Computed values

HISS run on AlB2-type chromium diboride (space group P6/mmm), zirconium-for-chromium substitution (Zr_Cr), 1 in 8 finished: density of states N(E) averaged over approximately EF ± 0.4 eV = 0.166 states/eV per atom, spin polarisation near the Fermi level = 13.50 %, total magnetic moment per cell = 16.95 μ_B, maximum atom-resolved spin moment = 2.731 μ_B
r²SCAN+SOC run on MgScRhZn (space group F-43m), platinum-for-rhodium substitution (Pt_Rh), 1 in 8 finished: density of states N(E) averaged over approximately EF ± 0.4 eV = 0.557 states/eV per atom
r2SCAN meta-GGA run on ordered YTe0.5S0.5 (space group P63/mmc) finished: density of states N(E) averaged over approximately EF ± 0.4 eV = 0.320 states/eV per atom
r²SCAN+rVV10 run on TiCo6Al5 (space group Cmmm), neutral vacant aluminum site (Va_Al) (site 3 of 3), 36-atom cell finished: density of states N(E) averaged over approximately EF ± 0.4 eV = 0.439 states/eV per atom
HSE12s run on BaAu2GaAl (space group Cmme), platinum-for-gold substitution (Pt_Au) (5-fold site), 1 in 12 finished: density of states N(E) averaged over approximately EF ± 0.4 eV = 0.486 states/eV per atom
HSE06 hybrid DFT run on Sc5Ge3 (space group P63/mcm), tantalum-for-germanium substitution (Ta_Ge), 1 in 12 finished: density of states N(E) averaged over approximately EF ± 0.4 eV = 0.453 states/eV per atom
r2SCAN meta-GGA run on Y2FeCo3 (space group P63/mmc) finished: density of states N(E) averaged over approximately EF ± 0.4 eV = 0.839 states/eV per atom, spin polarisation near the Fermi level = -50.60 %, maximum atom-resolved spin moment = 2.646 μ_B
HSE06 hybrid DFT run on NbRh3 (space group Pm-3m), Ta substituting for Rh, 16.7% Ta finished: density of states N(E) averaged over approximately EF ± 0.4 eV = 0.487 states/eV per atom
r2SCAN meta-GGA run on Ge7Si6C3 (space group R3m) finished: density of states N(E) averaged over approximately EF ± 0.4 eV = 0.120 states/eV per atom
AM05 run on ZrRhGa (space group P-62m), Sc substituting for Zr, 5.56% Sc (remark: doubtful: the cells may differ in a second way, such as a distortion that only some of them made, so their differences needn't come from the stated change) finished: density of states N(E) averaged over approximately EF ± 0.4 eV = 0.562 states/eV per atom
SOGGA11 run on CoGa4Al (space group I4/mcm), neutral antisite aluminum on the cobalt sublattice (Al_Co), 24-atom cell finished: density of states N(E) averaged over approximately EF ± 0.4 eV = 0.290 states/eV per atom
r2SCAN meta-GGA run on BaPtSn3 (space group Fmm2) finished: density of states N(E) averaged over approximately EF ± 0.4 eV = 0.357 states/eV per atom, GH = 29.67 GPa, E_Hill = 77.76 GPa, polycrystalline Poisson's ratio ν (Hill average) = 0.310, polycrystalline longitudinal sound velocity = 3.579 km/s, speed of sound (shear waves, polycrystal) = 1.877 km/s